Calculated properties

the reaction AlH(N(CH3)3)* → AlH* + N(CH3)3* on Ir(111) | RPBE//rev-vdW-DF2 (remark: this method puts whole depositions too far uphill; a bond is so stretched that an adsorbate may be little more than its pieces) | reaction energy (each species adsorbed separately): 0.94 eV
ordered In0.75Al0.25As [P-43m], C interstitial defect, ordered alloy | HSE06 | distance from the C atom to its nearest neighbour, As (charge +2): 1.89 Å | distance from the C atom to its nearest neighbour, Al (charge +1): 1.89 Å | distance from the C atom to its nearest neighbour, As (charge 0): 1.84 Å
gaseous WMeCl5 | PBE0-D3(BJ) | dipole moment: 1.64 D | HOMO energy: -8.19 eV | calculated HOMO-LUMO gap: 3.46 eV | zero-point energy: 113.0 kJ/mol | standard entropy at 298 K: 448 J/(mol K) | harmonic wavenumber of the strongest infrared band: 381 cm-1
NaTl-type LiZn, single-crystalline, specularity parameter p = 0, average over crystal orientations | PBEsol + a Boltzmann size-effect model (remark: not checked against measurements; its bulk resistivity comes from a calculation that missed its lab check) | thin-film resistivity at 295 K (5 nm thick): 14.8 μΩ cm | thin-film resistivity at 295 K (10 nm thick): 11.0 μΩ cm | thin-film resistivity at 295 K (20 nm thick): 9.00 μΩ cm | thin-film resistivity at 295 K (50 nm thick): 7.78 μΩ cm
NH3 on bare beta-Mo2N(001), adsorbed without dissociation, 0.69/nm² | r²SCAN+rVV10 (remark: the surface is metastable, as it has a lower form) | deformation energy of the surface: 0.10 eV | deformation energy of the adsorbate: 0.00 eV | interaction energy of the deformed adsorbate and surface: -1.40 eV | nonlocal dispersion term of the adsorption energy: -0.18 eV | zero-point energy change on adsorption: 0.11 eV | highest harmonic wavenumber of the adsorbate: 3555 cm-1
CH2CHCCH* → CHCHCCH* + H* on Cu(111) | RPBE//rev-vdW-DF2 | activation barrier from the adsorbed reactant: 1.58 eV | energy of the transition state relative to the gas-phase reactant: 1.16 eV
a-InGaZnO (In:Ga:Zn = 3:1:1), Zn atom (bonded to 4 O; to 5 O without the defect; 2.43 Å from the defect) at an O vacancy (charge 0; the missing O was bonded to 1 In and 3 Zn; nearest metals In at 1.2 Å, Zn at 2.0 Å, Zn at 2.4 Å, Zn at 2.8 Å and Zn at 3.3 Å) | HSE06 on r²SCAN geometries (remark: such values missed their lab check; a learned potential made the glass) | quadrupole coupling C_Q of ⁶⁷Zn: 24.7 MHz
F/AlN(0001) at θ = 0.75 F per surface Al, Cl atom (in Cl3Si; bonded to Si; Cl-Si 2.04 Å) of reacted SiCl4 (split into Cl3Si (on F) and Cl (on Al)), adsorption density 1.00 nm⁻² | r²SCAN on r²SCAN+rVV10 geometries (remark: the slab has an unscreened polarization field; other products may be lower) | Bader charge of Cl (ground state): -0.71 e | Bader charge of Cl (with the core hole, counting its charge): 0.01 e | adsorbate's gain of Bader electrons with the core hole (which overstates the charge transfer): 0.13
wet-chemical scission of the zirconium silicate model compound Si(OH)3–OZr(OH)3 at its Si–O linkage by F⁻ in aqueous medium, associative attack at 1 molar etchant, with 3 more water molecules included explicitly | ωB97M-V/SMD//B3LYP-D4 (remark: this method missed its lab check; the metal has fewer neighbors than in many solids, so may react far more easily than its film; the metal may hold too few waters; forms with a further bridge, which can be much lower, were left out) | gas-phase electronic part of the Gibbs energy barrier at 25 °C: 30.7 kJ/mol | continuum solvation part of the Gibbs energy barrier at 25 °C: 25.8 kJ/mol | zero-point part of the Gibbs energy barrier at 25 °C: 6.1 kJ/mol | thermal enthalpy part of the Gibbs energy barrier at 25 °C: -4.1 kJ/mol | entropic (-TΔS) part of the Gibbs energy barrier at 25 °C: 9.6 kJ/mol
As substituting for one Si atom at a depth of 1.5 Å in Si-terminated CoSi2(111) | RPBE on rescaled rev-vdW-DF2 geometries (remark: the same calculation in rev-vdW-DF2 missed its lab check on pure metals; the thin clean slab is slightly more stable with its upper planes slid) | substitution energy (As taken from gaseous AsH3 minus 3/2 H2, Si returned to solid Si): 0.41 eV | segregation energy (from the like site 6.1 Å deep, negative if this site is favored): -0.03 eV
amorphous In-Zn mixed oxide with a molar In-to-Zn ratio of 1:3, O atom (bonded to 1 In and 4 Zn at 1.95 to 2.27 Å), defect-free quenched configuration #4 | r²SCAN (remark: such values missed their lab check; a learned potential made the glass) | quadrupole coupling C_Q of ¹⁷O: 1.28 MHz | field-gradient asymmetry η: 0.86
reaction Mo(PhEt)* → Mo* + PhEt* on Mo(321), PhEt: ethylbenzene | rev-vdW-DF2 (remark: this method puts whole depositions too far uphill) | reaction energy (each species adsorbed separately): 0.16 eV
dissociative electron attachment to gas-phase LaOCl yielding O⁻ and LaCl | CCSD(T)//ωB97X-D3(BJ) (remark: not checked against measurements; a ground state's spin is unsure) | thermochemical threshold energy at 0 K: 6.32 eV
amorphous SiO2 with 2.1 OSiMe3 and 2.1 OH per nm², F atom (bonded to Si of the surface) of reacted MoF6 (split into CH3F5Mo (with CH3 from the slab, with no bond to the surface) and F (on Si)), coverage 0.69 per nm² | r²SCAN+rVV10 (remark: one small patch, and a learned potential made the glass; the surface is metastable, as it has a lower form; other products may be lower) | bond length F-Si (to the surface): 1.63 Å | height above the adsorbate-free surface's top heavy atom: -0.5 Å
bare NiAl(110) following oxygen adsorption, 8.7 × 10¹⁴ cm⁻² O added, removal of one surface atom as Ni(g), 0.92 nm² slab cell | RPBE//r²SCAN+rVV10 (remark: not checked against measurements; a rebuilt layer, which a real surface needn't reach; an upper bound; r2SCAN+rVV10's magnetism here may be an artefact) | removal energy (at the easiest site found, with any ligands taken from the surface): 3.80 eV
the gas-phase dissociative electron attachment e⁻ + TaEtCl4 → TaCl4 + C2H5⁻ | r²SCAN-D4//ωB97X-D3(BJ) (remark: not checked against measurements) | thermochemical threshold energy at 0 K: 2.55 eV
ZrO2 [Pca21], Sr on Zr's site, with the pure elements as reservoirs | rev-vdW-DF2 with HSE06 band edges (remark: not checked against measurements) | formation energy with Fermi level in mid gap: 3.63 eV | most stable charge with Fermi level in mid gap: -2 e
gaseous InBr3(SMe2), name: tribromo(dimethyl sulfide)indium | ωB97M-V//ωB97X-D3(BJ) (remark: not checked against measurements; DFT may falsely share the charge between the ion's pieces) | adiabatic ionization energy (the cation is in loosely held pieces): 9.07 eV
hydrogenated a-SiC containing 42 atom % H (Si40C44H60 supercell), reaction Si-C + H2O → Si-OH + H-C of one molecule with one Si-C bond, single 1.9 Å bond chosen for low ETS, 4 C around the attacked Si and 4 Si around the leaving C, whose other bonds make 86°, 121° and 122° with this one | r²SCAN on r²SCAN+rVV10 geometries (remark: not checked against measurements; the glass is a bond-switching model) | energy of the molecule beside the bond before it reacts (relative to the free gas and the empty glass): -0.10 eV
underdense amorphous InGaZnO4 of density 5.24 g/cm³, In atom (bonded to 5 O; 3.52 Å from the defect) at interstitial H (charge -1; as H on metal; nearest metals Ga at 1.6 Å, Zn at 1.7 Å, In at 3.3 Å, Ga at 3.4 Å and In at 3.4 Å) | r²SCAN (remark: such values missed their lab check, which had only other elements; a learned potential made the glass; usually not the lowest form at this charge) | quadrupole coupling C_Q of ¹¹⁵In: 342 MHz | field-gradient asymmetry η: 0.89
GaMe3 adsorbed on fluorinated rutile SnO2(110), with 4.7 terminal F and 4.7 bridging F per nm², coverage 0.78 per nm², intact | r²SCAN+rVV10 (remark: partly dissociated, with a bond stretched by over 18%; the gap nearly closes, so it's sensitive to the cell and method; at best metastable, as a reacted form is lower in r2SCAN+rVV10) | net Bader charge on the adsorbate: 0.90 e | vacuum level shift on adsorption: -2.53 eV | magnitude of the adsorbate's Hirshfeld spin moment: 0.98 μB
interstitial H in amorphous In-Ga oxide (In:Ga = 3:1), 180-atom sample no. 7 | DD-PBE0 + transition-state theory with r²SCAN prefactors (remark: a learned potential made the glass; the activation energy is too high, to judge by measurements) | log10 of the defect's diffusivity in cm²/s (charge +1, at 100 °C): -17.1 | log10 of the defect's diffusivity in cm²/s (charge +1, at 200 °C): -13.7 | log10 of the defect's diffusivity in cm²/s (charge +1, at 300 °C): -11.5 | log10 of the defect's diffusivity in cm²/s (charge +1, at 400 °C): -9.9
bare TiSi2(001) in the C54 phase, reaction Ru(tmm)(CO)3 → Ru(CO)3* + tmm* (Ru(tmm)(CO)3 = tricarbonyl(trimethylenemethane)ruthenium) at a full inhibitor layer of butanethiol (bound by BuSH → C4H9S* + H*; 5.1 per nm²), less one molecule per cell,, supercell area 1.57 nm², p_gas = 10 Pa | transition-state theory on rev-vdW-DF2//r²SCAN+rVV10 (remark: not checked against measurements; from a constrained structure, not a true saddle; the slab has a lower form; with estimated vibrations) | log10 of the rate constant of the reaction from the adsorbed state in s⁻¹ (250 °C): -24.7
hydroxylated β-Ga2O3(010), with 5.8 terminal OH and 5.8 bridging OH per nm², band of the torsion of OH bonded to Ga (the higher in wavenumber of 2 such; 2 modes per cell), 1.4 nm² cell | rev-vdW-DF2 (remark: such values missed their lab check in r2SCAN+rVV10) | harmonic wavenumber (intensity-weighted mean): 707 cm-1